Calculated properties

PBEsol predicts that monoclinic Ge10Sn3SiC2 [Cm] has a density of electronic states g(E) within roughly 0.4 eV on either side of the Fermi level of 0.186 states/eV per atom.

r2SCAN gives In5GaAlP7 [R3m] (-1.2% biaxial strain in the (0001) plane) a hole conductivity effective mass (directional harmonic mean) of 0.245 m0, a strain energy of 3.387 meV per atom and a half-trace of the in-plane stress tensor (compression negative) of -1.904 GPa.

B3LYP predicts that triclinic Hf3ZrO8 [P-1] has a calculated bandgap of 5.24 eV.

PET-OMat-S (machine-learned potential) gives tetragonal Hf4CoNi3Ge4 [I-42m] (+2% (001) biaxial strain, out-of-plane dimension fixed) a strain energy of 11.22 meV per atom and a half-trace of the in-plane stress tensor (compression negative) of 5.444 GPa.

PBEsol predicts that trigonal AgCo4Ni3 [P3m1] (-2.25% (0001) biaxial strain, out-of-plane dimension fixed) has a density of electronic states g(E) within roughly 0.2 eV on either side of the Fermi level of 0.983 states/eV per atom, a degree of spin polarisation around E_F of -65.58 %, a maximum atom-resolved spin moment of 1.692 μ_B, a strain energy of 20.64 meV per atom and a half-trace of the in-plane stress tensor (compression negative) of -13.96 GPa.

r2SCAN predicts that orthorhombic Ru3Rh [Pmm2] (using the Ru3Co cell parameters) has a density of electronic states g(E) within roughly 0.2 eV on either side of the Fermi level of 0.793 states/eV per atom and a mean carrier speed at the Fermi energy of 5.596 10⁵ m/s.

r2SCAN predicts that monoclinic HfZr3Ni2Ge2Si2 [Cm] has a volume of 16.2 A^3/atom.

r2SCAN predicts that orthorhombic Mn4P2O9 [Pnma] has a ΔH_f of -2.24 eV/atom.

r2SCAN+D3(BJ) gives monoclinic C6H8N2O2 [P2_1/c] (remark: without LO-TO splitting) a highest-frequency Γ mode without LO–TO splitting of 3190 1/cm.

r2SCAN predicts that monoclinic CoRuFe16 [C2/m] has a density of electronic states g(E) within roughly 0.4 eV on either side of the Fermi level of 1.569 states/eV per atom.

HSE06+D3(BJ) gives C14H10 [P21] (at 1.5 GPa) a calculated lowest direct bandgap of 3.474 eV.

vdW-DF-cx gives orthorhombic CaYCo2Al [Imm2] a volume of 18.2 A^3/atom.

vdW-DF2 gives trigonal AlGa5N5As [P3m1] a density of electronic states g(E) within roughly 0.4 eV on either side of the Fermi level of 0.082 states/eV per atom.

r2SCAN+rVV10 predicts that tetragonal carbon dioxide (CO2) [P4_2/mnm] (at 1 GPa) (remark: doubtful) has a hole conductivity effective mass (directional harmonic mean) of 2.360 m0.

HSE06 gives monoclinic Fe3Co2Pt4Ni3 [P2/m] (remark: doubtful: it includes the strain energy of another functional's geometry) a ΔH_f of -0.44 eV/atom.

SOGGA gives monoclinic PbSnZnSe3 [P2_1/m] a calculated lowest direct bandgap of 0.624 eV.